Calculated properties

Crystal; Space group; Functional; Re(ε) at 633 nm; Imaginary dielectric function ε2(633 nm)
La2Pd5Zn; I4mm; r2SCAN; -0.74; 16
Sr2InAl7; P-4m2; r2SCAN; 3.7; 34
Pd6CuIn5; Immm; r2SCAN; -6.2; 5.1
Mg2Pd9Sn; I4mm; r2SCAN; -10; 19
Nb3AuGa2; Cmmm; r2SCAN; 2.3; 21
SrTiGe3; P6_3/mmc; r2SCAN; 5.6; 16
V2CuSb3; P-4m2; r2SCAN; 16; 21
YRhAl; P-62m; r2SCAN; 1.6; 14